Calculated properties

compound	case	functional	remark	effective correlation energy U (charge 0) [eV]
hydrogen interstitial (H_i) in the vicinity of the SiO$_{2}$–4H-SiC(11-20) interface	1.5 Å into the 4H-SiC from interface 1, bonded to 1 C + 1 Si at charge +1, bonded to 2 Si at charge -1	TASK	one site in one model; the same calculation in HSE06 missed its lab check	-0.70